First-principles data

formula; space group; theory; remark; formation energy [eV per atom]
Hf3SnSi2Ge2O16; Pmm2; vdW-DF-cx; doubtful: it includes the strain energy of another functional's geometry; -2.67